Computed values

Calculations on a 2D sheet of tantalum(IV) sulfide (parallel-stacked bilayer with S directly above non-interfacial S) with r²SCAN+rVV10 yield a density of states within about 0.2 eV of the Fermi level of 0.515 states/eV per atom.